Ca3Ni8Al4 (space group P63mc) by GGA-PBE -> largest atomic spin magnetic moment 0.000 Bohr magnetons
Sr2HfMnO6 (space group P4/mmm), uniaxial strain ε = -2% along [001] by GGA-PBE (remark: not the ground state) -> largest atomic spin magnetic moment 2.724 Bohr magnetons, energy difference ΔE with respect to the unstrained lattice 5.186 meV per atom, σ (uniaxial, tension positive) -6.536 GPa
Mn2Ni2Nb2O9 (space group P-3c1) by r²SCAN -> largest atomic spin magnetic moment 4.440 Bohr magnetons
MnS (space group P63/mmc) by GGA-PBEsol -> largest atomic spin magnetic moment 3.773 Bohr magnetons; vs experimental value: MnS (α, Fm-3m): ordered moment 5 μB (for Mn, 4.2 K)
double perovskite La2CrFeO6 (space group R-3) by HSE -> largest atomic spin magnetic moment 4.168 Bohr magnetons
Rb2Li3MnO4 (space group Ibam) by PBE+U -> largest atomic spin magnetic moment 3.710 Bohr magnetons
MgCoTi2O6 (space group R3), uniaxial strain ε = +1.2% along [1-100] by RPBE -> largest atomic spin magnetic moment 2.582 Bohr magnetons
MnSe (space group R-3m) by BLYP -> largest atomic spin magnetic moment 4.287 Bohr magnetons
Hg3NiO4 (space group P63mc) by r²SCAN -> largest atomic spin magnetic moment 1.780 Bohr magnetons
BaSrRu2O6 (space group Imm2) by HSE -> largest atomic spin magnetic moment 1.106 Bohr magnetons
ReLi2Cl6 (space group R-3) by HSE06@PBE (remark: not the ground state) -> largest atomic spin magnetic moment 2.199 Bohr magnetons
Ba3LuV4O12 (space group R-3m) by PBE+U -> largest atomic spin magnetic moment 1.790 Bohr magnetons